Computed values

Crystal & Space group & Case & Theory & Remark & Result \\
\hline
an O vacancy in amorphous In-Ga-Zn oxide (In:Ga:Zn = 3:1:1) & - & 168-atom sample no. 2 & HSE06 & a learned potential made the glass; not checked against measurements & E$_m$ (long-range, from the deepest site), q = +2 1.73 eV \\
an O vacancy near the interface of amorphous Al2O3 on amorphous SiO2 & - & 0.6 Å into the amorphous Al2O3 from interface 1, total charge +2, reaction: H in the O vacancy + H on a nearby anion → the vacancy + H2 & r2SCAN & one path at one site in one model; the H2 is bound to the site; only H's modes are counted; not checked against measurements & ZPE(TS) − ZPE(initial state), H isotope -0.157 eV; ΔE$_{ZPE}$‡ (forward, D) -0.111 eV; zero-point energy correction to the reverse barrier for hydrogen -0.045 eV; ZPE correction to the reverse activation energy (D) -0.032 eV; ΔZPE of reaction for H -0.112 eV; zero-point energy correction to the reaction energy, with deuterium -0.079 eV \\
the reaction Al(CH2CHCH2)Cl* → AlCl* + CH2CHCH2* on Al/Rh-terminated RhAl(110) & - & - & harmonic transition-state theory on rev-vdW-DF2 & this method missed its lab check on barriers & log10(k$_f$/s⁻¹) at 200 °C 9.7; log10(k$_f$/s⁻¹) at 300 °C 10.1; log10(k$_f$/s⁻¹) at 400 °C 10.4; log10 k$_b$ (s⁻¹ per site, unit coverages) at 300 °C 7.3 \\
H-saturated Si(100)-(2×1) dimer surface, one H per dimer atom & - & reaction Si-H* + Ir(acac)3 → Si-Ir(acac)2* + Hacac (ligand exchange on a hydrogen-ended surface), periodic surface cell, 1.18 nm² & r2SCAN+rVV10 & not checked against measurements; crowded by its periodic images & E$_a$ from the adsorbed state 1.87 eV; backward barrier from the adsorbed products 1.48 eV; overall reaction barrier, maximum energy rise from any state to a subsequent state, including product desorption 1.87 eV \\
gaseous PdO2⁺ & - & doublet, cation of: palladium dioxide & ωB97X-D3(BJ) & - & minimum Pd–O distance between central atom and ligand 1.788 angstrom; max. central atom-ligand distance d(Pd-O) 1.922 angstrom; O-Pd-O bond angle 180 degrees \\
gaseous TiMe3 & - & name: trimethyltitanium & ωB97M-V without VV10//ωB97X-D3(BJ) & not checked against measurements & α$_{iso}$ (static, electronic) 12.6 Å3 \\
a-HfO$_2$ (6.7 OH/nm²) & - & tetrakis(ethylmethylamido)hafnium adsorbed on a full inhibitor layer of butanethiol (bound by BuSH + OH* → C4H9S* + H2O; 3.3 per nm²), simulation cell cross-section 1.19 nm² & transition-state theory on optB88-vdW//r2SCAN+rVV10 & not checked against measurements; one patch of a glass that a learned potential made; with estimated vibrations & log10 of the rate coefficient for molecular desorption in s⁻¹ at 150 °C 7.6; log10 of the rate coefficient for molecular desorption in s⁻¹ at 250 °C 10.1; log10 of the rate coefficient for molecular desorption in s⁻¹ at 350 °C 11.7 \\
4H-silicon carbide & P6$_3$mc & complex formed by a N atom occupying a C lattice site and an As atom occupying a Si lattice site, 4H polytype, charge 0, Cs symmetry, atom: the defect's N, with 3 Si as neighbours & RPBE at r2SCAN's lattice & - & Einstein wavenumber ν̃_E in the stiffest direction with the remaining atoms held fixed 778 cm⁻¹ \\
In_Mo in Mo(110) (site depth 4.4 Å) & - & - & r2SCAN+rVV10 on rescaled rev-vdW-DF2 geometries & the same calculation in rev-vdW-DF2 missed its lab check on pure metals & In-on-Mo defect formation energy E$_f$ (chemical potentials: gas-phase InH$_3$ − 3/2 H$_2$ for In, elemental solid for Mo) -1.19 eV \\
bare (0001) face of ruthenium & - & HfI4 adsorbed on a full inhibitor layer of (dimethylamino)trimethylsilane (bound by SiMe3(NMe2) → SiC5H14N* + ½ H2; 1.9 per nm²), in-plane cell area 1.57 nm², pressure of the gas 10 Pa & transition-state theory on rev-vdW-DF2//r2SCAN+rVV10 & not checked against measurements; with estimated vibrations & base-10 logarithm of the equilibrium fractional coverage of the intact adsorbate at 250 °C, without reactions -11.3 \\
gaseous Mo(iPrCp)2H2 & - & name: dihydridobis(isopropylcyclopentadienyl)molybdenum & r2SCAN-D4//ωB97X-D3(BJ) & not checked against measurements; the ion is at best metastable & adiabatic electron affinity (EA_a) -0.32 eV; negative-ion vertical detachment energy 0.69 eV \\
surface dissociation step CO(ad) → C(ad) + O(ad) on CoAl(110), Al/Co termination & - & - & r2SCAN+rVV10//rev-vdW-DF2 & not checked against measurements; the slab's lower magnetic state isn't used & energy of reaction with all species adsorbed separately 0.34 eV \\
an interstitial N2 molecule in amorphous In-Ga-Zn oxide (In:Ga:Zn = 1:1:2) & - & Fermi level at the conduction band minimum, against N2 gas & DD-PBE0 & a learned potential made the glass; not checked against measurements; without dispersion & σ(E$_f$) across void-adjacent sites for q = 0 0.48 eV \\
a-SiO$_2$ (4.1 OH/nm²) & - & reaction [C4H9O3P]H* + Mo(NtBu)2(NMe2)2 → [C4H9O3P]Mo(NtBu)2(NMe2)* + HNMe2 (Mo(NtBu)2(NMe2)2 = bis(tert-butylimido)bis(dimethylamido)molybdenum) at a full inhibitor layer of butylphosphonic acid (bound by BuPO3H2 + OH* → PC4H10O3* + H2O; 3.4 per nm²), less one molecule per cell,, in-plane cell area 1.45 nm², pressure of the gas 10 Pa & transition-state theory on r2SCAN+rVV10 & not checked against measurements; a chelated product may be lower; a lower path may exist; from a constrained structure, not a true saddle; one patch of a glass that a learned potential made; the slab has a lower form; the top may be a constrained point on the way into the layer; with estimated vibrations & log10 of the net turnover frequency in s⁻¹ at 150 °C, neglecting competing reactions -2.0; log10 of the net turnover frequency in s⁻¹ at 250 °C, neglecting competing reactions -3.1; log10 of the net turnover frequency in s⁻¹ at 350 °C, neglecting competing reactions -3.9 \\
gas-phase ion-pair formation e⁻ + GeMe(OH)2 → GeMe(OH)⁺ + OH⁻ + e⁻ & - & - & CCSD(T)//ωB97X-D3(BJ) & not checked against measurements & thermochemical onset at 0 K 9.50 eV \\
a-InGaZnO$_4$ at a low density of 4.75 g/cm³ & - & O atom (bonded to 3 In and 1 Ga at 2.03 to 2.31 Å), quenched structure 7, no defects & r2SCAN with semicore states & such values missed their lab check; a learned potential made the glass & ¹⁷O C_Q -3.37 MHz \\
3C-SiC (F-43m) with Sb on 1.56% of the C sites (7.6×10²⁰ cm⁻³) & - & periodic array of neutral dopants, at the undoped r2SCAN lattice, no spin-orbit coupling & r2SCAN & not checked against measurements; the Fermi level is uncertain & Fermi level relative to the conduction band minimum 0.366 eV \\
interstitial Li in amorphous MgSiO$_3$ & - & charge state q = +1, arithmetic mean over cells & r2SCAN & a learned potential made the glass & Li Bader charge, initial configuration of migration 0.92 e; total magnetisation at the starting point of the migration path 0 μ_B; minimum Li–neighbour separation at the beginning of the migration path 1.88 angstrom; distortion energy of the amorphous matrix in the initial state of migration 0.35 eV \\
solid Mo(C6H9N2O)2O2 (C6H9N2O has SMILES CC(C)([O-])n1cccn1) & - & molecular crystal, space group Cc, 2 formula units per primitive cell & rev-vdW-DF2 & - & calculated density 1.670 g/cc; unique-axis length 7.528 angstrom \\
molybdenum phosphide (MoP) & P-6m2 & unsupported Ø 0.76 nm nanowire with [0001] axial orientation, made, 10 atoms per unit cell, composition Mo$_5$P$_5$ & r2SCAN & this method missed its lab check on elements' work functions; magnetic here, unlike the bulk, perhaps spuriously & electron work function 4.28 eV \\
the gas-phase dissociation GaMe2(iPr) → GaMe(iPr) + CH3 & - & - & CCSD(T)//ωB97X-D3(BJ) & not checked against measurements & BDE(0 K) 3.24 eV \\
β-silicon nitride & P6$_3$/m & Si-on-N antisite defect, on N bonded to 3 Si at 1.73 Å on average, magnetization 0 μB per cell at charge +1 and 1 μB per cell at charge 0 & HISS + one-dimensional multiphonon theory with HSE06 coupling & one charge is never the lowest (negative U); depends on where the coupling is taken; such values missed their lab check badly, and real capture can be far faster & electron trapping cross-section at 300 K, direct multiphonon mechanism, trap charge +1 before capture 3.8e-15 cm² \\
an isolated pair of neutral P and Ge atoms & - & lowest electronic state found, the interaction energy over the bare nuclei's repulsion & scalar-relativistic r2SCAN & not checked against measurements & V(r)/[Z₁Z₂e²/(4πε₀r)] at a separation of 1.8 Å -0.000606; V(r)/[Z₁Z₂e²/(4πε₀r)] at a separation of 2 Å -0.000941 \\
the 180° domain wall on (010) in polar orthorhombic (Pca21) ZrO2 & - & with the tetragonal pattern reversed and the polar layers shifted by half a cell & HSE06 on r2SCAN+rVV10 geometries & not checked against measurements & DW energy 235.5 mJ/m²; barrier to translate the whole wall by one step with each O remaining in its original cation tetrahedron 433.7 mJ/m² \\